Simulation summary

Within BEEF-vdW, orthorhombic Co1 Fe3 (#71) (+4.5% biaxial strain in (010), no Poisson relaxation) is found to have a mean density of states in a window of roughly ±0.2 eV centred on EF of 0.500 states/eV per atom, a ⟨vF⟩ of 4.388 10⁵ m/s, a spin polarisation in the vicinity of the Fermi level of -41.45 % and a highest spin magnetic moment among all atomic sites of 2.766 μB. Within DFT (PBEsol), tetragonal Ir1 Rh1 Sn4 (#123) is found to have a volume of 21.2 Å³ per atom. hexagonal Nb3 Ni2 (#194) was studied in hybrid DFT (HSE06), where its mean density of states in a window of roughly ±0.2 eV centred on EF equals 0.771 states/eV per atom, its arithmetic mean of the Voigt and Reuss shear moduli equals 41.69 GPa, its Hill Young's modulus EH equals 116.1 GPa, its elastic constant C11 equals 209.6 GPa, its elastic constant C12 equals 169.9 GPa and its elastic constant C13 equals 149.7 GPa. rhombohedral Co3 Mn1 Y2 (#166) was studied in MS2 (remark: doubtful), where its volume equals 15.7 Å³ per atom.